Computed values

When TlMgScI2Br4 (C2) is calculated with DFT (r2SCAN) (remark: without LO-TO splitting), the highest phonon wavenumber at q = 0 (without LO–TO splitting) is 269 1/cm.

When Mg<sub>2</sub>AgAlSe<sub>4</sub> (I-42m) (+1.6% biaxial strain in the (001) plane) is calculated with DFT (PBEsol) (remark: without LO-TO splitting), the highest phonon wavenumber at q = 0 (without LO–TO splitting) is 346 1/cm.

When In<sub>5</sub>GaSe<sub>3</sub>S<sub>3</sub> (P3m1) (+2.25% biaxial strain in the (0001) plane, other dimensions held) is calculated with PET-OMAD-S+D3(BJ) (machine-learned potential) (remark: without LO-TO splitting), the highest phonon wavenumber at q = 0 (without LO–TO splitting) is 274 1/cm.

We ran DFT (PBEsol) on CaSc<sub>2</sub>ZrO<sub>6</sub> (R3) (remark: without LO-TO splitting) and found that its highest phonon wavenumber at q = 0 (without LO–TO splitting) is 651 1/cm.

When Cs<sub>2</sub>TlGaCl<sub>6</sub> (Fm-3m) is calculated with DFT (PBEsol) (remark: without LO-TO splitting), the highest phonon wavenumber at q = 0 (without LO–TO splitting) is 282 1/cm.

We ran DFT (PBEsol) on CaZn2P (Cm) (remark: without LO-TO splitting) and found that its highest phonon wavenumber at q = 0 (without LO–TO splitting) is 314 1/cm.

We ran hybrid DFT (HSE06) on CsRb<sub>2</sub>BiF<sub>6</sub> (R3) (remark: without LO-TO splitting) and found that its highest phonon wavenumber at q = 0 (without LO–TO splitting) is 424 1/cm.

We ran DFT (r2SCAN) on rhombohedral GeTe (remark: without LO-TO splitting) and found that its highest phonon wavenumber at q = 0 (without LO–TO splitting) is 157 1/cm. As measured, it has a highest zone-centre phonon of 122 cm⁻¹ (rhombohedral, A1 mode, Raman).

We ran hybrid DFT (HSE06) on D022 VAl3 (I4/mmm) (+1% biaxial strain in the (110) plane) (remark: without LO-TO splitting) and found that its highest phonon wavenumber at q = 0 (without LO–TO splitting) is 404 1/cm.

We ran DFT (PBEsol) on NiAu<sub>2</sub>CuSn<sub>2</sub> (Immm) (+2.25% uniaxial strain along [001], other dimensions held) (remark: without LO-TO splitting) and found that its highest phonon wavenumber at q = 0 (without LO–TO splitting) is 182 1/cm.

When CdHg<sub>3</sub>Te<sub>4</sub> (I-42m) is calculated with PET-OMat-S (machine-learned potential) (remark: without LO-TO splitting), the highest phonon wavenumber at q = 0 (without LO–TO splitting) is 136 1/cm.

When Sb<sub>2</sub>Se<sub>2</sub>Te (R-3m) (+1.5% shear strain between [11-20] and [0001]) is calculated with MACE-MPA-0+D3(BJ) (machine-learned potential) (remark: without LO-TO splitting), the highest phonon wavenumber at q = 0 (without LO–TO splitting) is 199 1/cm.

When 4H hexagonal Ag (-1.2% uniaxial strain along [11-20]) is calculated with MACE-MPA-0 (machine-learned potential) (remark: without LO-TO splitting), the highest phonon wavenumber at q = 0 (without LO–TO splitting) is 147 1/cm.

When BeHgZn2S4 (R3m) (+0.75% uniaxial strain along [1-100]) is calculated with DFT (PBEsol) (remark: without LO-TO splitting), the highest phonon wavenumber at q = 0 (without LO–TO splitting) is 590 1/cm.

We ran MACE-MPA-0 (machine-learned potential) on CaNiSi<sub>2</sub> (R-3m) (remark: without LO-TO splitting) and found that its highest phonon wavenumber at q = 0 (without LO–TO splitting) is 331 1/cm.

When Sr<sub>2</sub>CuO<sub>3</sub> (Immm) (+2.4% biaxial strain in the (001) plane, other dimensions held) is calculated with DFT (r2SCAN) (remark: without LO-TO splitting), the highest phonon wavenumber at q = 0 (without LO–TO splitting) is 486 1/cm.

When OsPdAs (F-43m) is calculated with DFT (PBEsol) (remark: without LO-TO splitting), the highest phonon wavenumber at q = 0 (without LO–TO splitting) is 246 1/cm.

We ran DFT (PBEsol) on Ga<sub>2</sub>B<sub>2</sub>AsP<sub>3</sub> (Pm) (remark: without LO-TO splitting) and found that its highest phonon wavenumber at q = 0 (without LO–TO splitting) is 712 1/cm.

We ran DFT (PBEsol) on Pb2Si3C3 (Pm) (remark: without LO-TO splitting) and found that its highest phonon wavenumber at q = 0 (without LO–TO splitting) is 977 1/cm.

We ran EAM (force field) on Mg2Pb3 (R-3m) (remark: doubtful: it relaxed to a cell whose proportions differ from the given one's by over 8%; without LO-TO splitting) and found that its highest phonon wavenumber at q = 0 (without LO–TO splitting) is 187 1/cm.

We ran hybrid DFT (HSE06) on C15 Laves phase TaV<sub>2</sub> (-0.8% biaxial strain in the (111) plane) (remark: without LO-TO splitting) and found that its highest phonon wavenumber at q = 0 (without LO–TO splitting) is 328 1/cm.

We ran HISS on InGa4AlP6 (P3m1) (remark: without LO-TO splitting) and found that its highest phonon wavenumber at q = 0 (without LO–TO splitting) is 480 1/cm.

We ran DFT (r2SCAN) on ScAl3N4 (R3m) (remark: without LO-TO splitting) and found that its highest phonon wavenumber at q = 0 (without LO–TO splitting) is 832 1/cm.

When LiHg2BSe4 (I-4) (+3% biaxial strain in the (001) plane) is calculated with DFT (r2SCAN) (remark: without LO-TO splitting), the highest phonon wavenumber at q = 0 (without LO–TO splitting) is 539 1/cm.

We ran DFT (PBEsol) on TiMoN2 (Pmmn) (remark: without LO-TO splitting) and found that its highest phonon wavenumber at q = 0 (without LO–TO splitting) is 689 1/cm.

We ran DFT (LDA) on MgGeTe<sub>2</sub> (P6<sub>3</sub>mc) (remark: without LO-TO splitting) and found that its highest phonon wavenumber at q = 0 (without LO–TO splitting) is 296 1/cm.

We ran HISS on chalcopyrite CdSiAs2 (I-42d) (remark: without LO-TO splitting) and found that its highest phonon wavenumber at q = 0 (without LO–TO splitting) is 411 1/cm.

When Ca<sub>4</sub>N<sub>2</sub>ClI (P-6m2) (at 4 GPa) is calculated with DFT (PBEsol) (remark: without LO-TO splitting), the highest phonon wavenumber at q = 0 (without LO–TO splitting) is 512 1/cm.

We ran DFT (r2SCAN) on KIrTe<sub>2</sub> (P6<sub>3</sub>/mmc) (remark: without LO-TO splitting) and found that its highest phonon wavenumber at q = 0 (without LO–TO splitting) is 178 1/cm.

We ran hybrid DFT (HSE06) on TaWMo<sub>4</sub> (Cmmm) (-1% biaxial strain in the (010) plane) (remark: without LO-TO splitting) and found that its highest phonon wavenumber at q = 0 (without LO–TO splitting) is 298 1/cm.

We ran hybrid DFT (HSE06) on Ir4Cu3 (R3) (remark: without LO-TO splitting) and found that its highest phonon wavenumber at q = 0 (without LO–TO splitting) is 226 1/cm.

We ran DFT (r2SCAN) on CoNi<sub>2</sub>Ga (P4/mmm) (-3% uniaxial strain along [001], other dimensions held) (remark: without LO-TO splitting) and found that its highest phonon wavenumber at q = 0 (without LO–TO splitting) is 298 1/cm.